Compound & System & Method & Remark & ΔE$_{ads}$ relative to the clean surface (positive = weaker adsorption) [eV] \\
\hline
Ti(CH$_{3}$)Cl$_{3}$ adsorbed on Al-terminated γ-TiAl(110) precovered with 8.8 Cl per nm² & 1.37 nm² cell & optB88-vdW//rev-vdW-DF2 & the same calculation in rev-vdW-DF2 missed its lab check on clean surfaces; the surface itself rearranges; the layer rearranges into a lower form than its reference; an adsorbed state may be short-lived; the search may have missed a lower arrangement of the layer; may include a further rebuilding of the surface; the layer is metastable; it binds differently on the clean surface & 1.79 \\
TaBr5 adsorbed on Si-terminated TaSi2(10-12) precovered with 6.5 CH3 per nm² & 1.53 nm² cell & rev-vdW-DF2 & this method missed its lab check on clean surfaces; the surface itself rearranges; an adsorbed state may be short-lived; the clean surface was searched harder than the layer; it binds differently on the clean surface & 1.45 \\
RhCl3 on the Al/Rh-terminated (110) surface of RhAl at an initial CH3 coverage of 7.9 nm⁻² & cell cross-section 1.01 nm^2 & optB88-vdW//rev-vdW-DF2 & the same calculation in rev-vdW-DF2 missed its lab check on clean surfaces; an adsorbed state may be short-lived; it may split as it lands & 2.83 \\
Co(acac)3 adsorbed on Si-terminated CoSi2(111) precovered with 2.0 N(CH3)2 per nm² & 1.49 nm² cell, acac: acetylacetonate & optB88-vdW//rev-vdW-DF2 & the same calculation in rev-vdW-DF2 missed its lab check on clean surfaces; it binds differently on the clean surface & -0.25 \\
SiHI$_{2}$ on the Si-terminated (110) surface of Mo$_{3}$Si precovered with 8.9 Cl/nm² & 1.35 nm² cell & RPBE//rev-vdW-DF2 & the same calculation in rev-vdW-DF2 missed its lab check on clean surfaces; the surface itself rearranges; an adsorbed state may be short-lived & 2.53 \\
adsorbed H$_{2}$O on Mo(321) with preadsorbed C$_{6}$H$_{6}$ at 1.2 per nm² & 1.67 nm² cell & r2SCAN+rVV10//rev-vdW-DF2 & the same calculation in rev-vdW-DF2 missed its lab check on clean surfaces; the clean surface's cell may differ in width & 0.01 \\
Ni(CH2CHCH2)Cp adsorbed on Al/Ni-terminated NiAl(110) precovered with 12.8 Al per nm² & 0.94 nm² cell & optB88-vdW//rev-vdW-DF2 & the same calculation in rev-vdW-DF2 missed its lab check on clean surfaces; it binds differently on the clean surface & -1.41 \\
HI adsorbed on Cl-precovered Ru(0001) with 6.9 Cl atoms per nm² & 1.02 nm² cell & RPBE//rev-vdW-DF2 & the same calculation in rev-vdW-DF2 missed its lab check on clean surfaces; an adsorbed state may be short-lived & 0.78 \\